With HSE06, of the electrons alone, at long wavelengths, we obtain for Na2TiO2S in C2/c a birefringence magnitude of 0.241 and a RI of 1.847.